Computed values

fcc Cu Σ5 (310)[001] symmetric tilt grain boundary with Ru segregant, on Cu sites, solute coverage 1.24 atoms/nm² by LDA + Landauer transport (remark: the same calculation in r2SCAN missed its lab check on pure metals' clean boundaries; what a magnetic solute adds depends strongly on the functional; the functionals differ on the solute's moment; may not be converged; its magnetic state is unsure) → specific resistance added to the clean boundary's 0.163 fΩ m², specific resistance 0.312 fΩ m², mean electron reflection probability 26.3 %, Landauer conductance per area 0.8456 ×10¹⁵ S/m²
Ru at the Σ3 (112)[1-10] symmetric tilt grain boundary (coherent twin) in bcc Mo, substituting for Mo, 2.74 solute atoms per nm² by PBEsol + Landauer transport (remark: the same calculation in r2SCAN missed its lab check on pure metals' clean boundaries; may not be converged) → specific resistance added to the clean boundary's 0.012 fΩ m², specific resistance 0.661 fΩ m², mean electron reflection probability 45.0 %, Landauer conductance per area 0.6811 ×10¹⁵ S/m²
P at a (11$\bar{2}$3)[1$\bar{1}$00] STGB in hcp Ru, on Ru sites, solute coverage 3.63 atoms/nm² by LAK + Landauer transport (remark: the same calculation in r2SCAN missed its lab check on pure metals' clean boundaries; the solute changed the boundary's structure; may not be converged) → specific resistance added to the clean boundary's 0.209 fΩ m², specific resistance 0.866 fΩ m², mean electron reflection probability 60.2 %, Landauer conductance per area 0.6953 ×10¹⁵ S/m²